r²SCAN0 predicts that Cs2CaMgSb2 (space group No. 115) (cell parameters taken from Cs2CaMgBi2) has a theoretical direct band gap of 2.559 eV.
HSE06 predicts that KSr2O6I (space group R-3) (+1.5% biaxial strain in the (11-20) plane, other dimensions held) has a theoretical Eg of 4.5 eV.